Calculated properties

Pd$_2$EuSi$_2$ in I4/mmm, No. 139, 151Eu Mössbauer parameters | r2SCAN | Eu IS vs. EuF$_3$ -7.3 mm/s | e²qQ for Eu -1.62 mm/s | principal component of the electric field gradient at the europium site -1.29 ×10²¹ V/m² | EFG asymmetry parameter η at the Eu site 0.01
PdScLa in P4/nmm, No. 129 | r2SCAN | principal component of the electric field gradient at the lanthanum site 3.12 ×10²¹ V/m² | EFG asymmetry parameter η at the La site 0.00 | La quadrupolar coupling magnitude 15.5 MHz | highest La NQR frequency 3.33 MHz | principal component of the electric field gradient at the scandium site 2.04 ×10²¹ V/m² | EFG asymmetry parameter η at the Sc site 0.00